Calculated properties

clean (0001) surface of ruthenium, reaction RuO4 → RuO3* + O* at a full inhibitor layer of 1-octanethiol (bound by OctSH → C8H17S* + ½ H2; 5.7 per nm²), less one molecule per cell,, in-plane cell area 1.57 nm²
functional: optB88-vdW//r2SCAN+rVV10
remark: not checked against measurements; the reference layer relaxed to a lower form
ΔE_r for forming the adsorbed products from the non-interacting reactants: -3.93 eV

clean (110) surface of tungsten, reaction [C4H9S]* + WF6 → F* + [C4H9S]WF5* at a full inhibitor layer of butanethiol (bound by BuSH → C4H9S* + ½ H2; 6.1 per nm²), in-plane cell area 1.48 nm²
functional: r2SCAN+rVV10
remark: not checked against measurements
ΔE_r for forming the adsorbed products from the non-interacting reactants: -0.14 eV
ΔE_rxn (separated reactants → separated products): 1.98 eV